Calculated properties

Task: estimate the r²SCAN+rVV10 result for a free-standing (100) film of 6 cation layers cut from antipolar orthorhombic (Pbca) Hf0.5Zr0.5O2 (indexed on a 10.0 × 5.2 × 5.1 Å cell, Hf and Zr in alternate planes, with 2 × (O replaced by 2 F) on each face per 27 Å² cell) (remark: not checked against measurements; the bare film is only metastable).
Answer: total-energy change per oxygen atom of the bare film replaced by 2 F, with uptake of HF and release of H$_{2}$O (exothermic if negative) -2.676 eV and IP − IP_bare (each from the bulk valence band edge and averaged over both faces) 0.13 eV